Calculated properties

tetragonal C5H4CuO4 (P41212) was studied in r²SCAN+rVV10 shifted to the HSE06 gap, where its refractive index for 589 nm light polarised normal to the c axis equals 1.73 and its n (E ∥ c, λ = 589 nm) equals 1.71.